Calculated properties

| compound | space group | case | method | remark | result |
|---|---|---|---|---|---|
| monoclinic HfO2 | P21/c, No. 14 | point defect P_O, O site surrounded by 3 Hf atoms averaging 2.08 Å away, m_tot(q = +1) = 0 μB, m_tot(q = 0) = 1 μB | HISS | it has rearranged away from the named sites; a lower electronic state was found; one charge is never the lowest (negative U); such values missed their lab check | relaxation energy (charge +1, from the geometry of charge 0) 2.41 eV; Huang Rhys factor (charge +1, from the geometry of charge 0) 49; effective phonon energy (charge +1, along the +1/0 configuration coordinate) 47 meV; relaxation energy (charge 0, from the geometry of charge +1) 1.93 eV; Huang Rhys factor (charge 0, from the geometry of charge +1) 71; effective phonon energy (charge 0, along the +1/0 configuration coordinate) 24 meV |
| alpha-Al2O3 | R-3c | interstitial O, net spin 1 μB at charge +1 and 0 μB at charge 0 | HISS | such values missed their lab check | relaxation energy (charge +1, from the geometry of charge 0) 1.78 eV; Huang Rhys factor (charge +1, from the geometry of charge 0) 38; effective phonon energy (charge +1, along the +1/0 configuration coordinate) 41 meV; relaxation energy (charge 0, from the geometry of charge +1) 1.92 eV; Huang Rhys factor (charge 0, from the geometry of charge +1) 31; effective phonon energy (charge 0, along the +1/0 configuration coordinate) 56 meV |
| hexagonal La2O3 | P-3m1, No. 164 | point defect Mn_La, total magnetic moment 3 μB for q = +1 and 4 μB for q = 0, metastable configuration at q = +1 | r²SCAN | one charge is never the lowest (negative U); may be a broken-symmetry spin state; from an extrapolated curve; such values missed their lab check | relaxation energy (charge +1, from the geometry of charge 0) 1.80 eV |
| InGaZnO4 | P2/m | interstitial F next to interstitial H, with its cations ordered, net spin 2 μB at charge +2 and 1 μB at charge +1 | HISS | the same atoms are lower as another defect; from an extrapolated curve; such values missed their lab check | relaxation energy (charge +2, from the geometry of charge +1) 1.30 eV; Huang Rhys factor (charge +2, from the geometry of charge +1) 37 |